First-principles data

- HoNi2B2C (I4/mmm): r2SCAN (remark: metallic, and in good metals electrons carry most of the heat) bulk-to-shear modulus ratio 2.41, longitudinal speed of sound 6.13 km s⁻¹, shear sound velocity 3.16 km s⁻¹, vm 3.54 km s⁻¹, θ_Debye 480 K, theoretical minimum κL 1.4 W/(m K)
- tetragonal lanthanum yttrium antimonide (LaYSb) (P4/nmm): r2SCAN+rVV10 (remark: metallic, and in good metals electrons carry most of the heat) bulk-to-shear modulus ratio 1.95, longitudinal speed of sound 4.06 km s⁻¹, shear sound velocity 2.24 km s⁻¹, vm 2.49 km s⁻¹, θ_Debye 236 K, theoretical minimum κL 0.48 W/(m K)
- Y4AgS2 (Cmcm): r2SCAN (remark: metallic, and in good metals electrons carry most of the heat) bulk-to-shear modulus ratio 1.91, longitudinal speed of sound 5.04 km s⁻¹, shear sound velocity 2.80 km s⁻¹, vm 3.11 km s⁻¹, θ_Debye 319 K, theoretical minimum κL 0.70 W/(m K)
- MgTi2O5 (Cmcm): r2SCAN bulk-to-shear modulus ratio 2.61, longitudinal speed of sound 6.97 km s⁻¹, shear sound velocity 3.51 km s⁻¹, vm 3.94 km s⁻¹, θ_Debye 497 K, theoretical minimum κL 1.4 W/(m K)